O-vacancy defect near the interface of an amorphous SiO2 film on amorphous InGaZnO4 (model #2), d = 2.3 Å from interface 1 into a-InGaZnO4, first shell 1 Ga / 1 In / 1 Zn by TASK (remark: one site in one model; a metastable level in HSE06; includes a wider rearrangement of the stack; the same calculation in HSE06 missed its lab check) → (+1/0) charge transition level above the a-InGaZnO4 VBM 1.34 eV
near-interfacial V_O in an amorphous Al2O3/InGaZnO4 bilayer, both layers amorphous, distance to interface 1 = 3.2 Å, in a-Al2O3, Al coordination number 4 by HSE06 (remark: one site in one model; one charge is only metastable; this method missed its lab check) → (+1/0) charge transition level above the a-InGaZnO4 VBM 3.45 eV, thermodynamic transition level (+1/0), energy below the conduction band minimum of amorphous InGaZnO4 -0.82 eV, (+1/0) charge transition level above the a-Al2O3 VBM 3.17 eV, thermodynamic transition level (+1/0), energy below the conduction band minimum of amorphous Al2O3 2.27 eV